Calculated properties

HSE06 gives stannite Ag2ZnSiSe4 a calculated band gap of 1.41 eV.
HSE06 predicts that monoclinic As1 Ru1 Sb1 (P2_1/c) has a calculated band gap of 0.74 eV.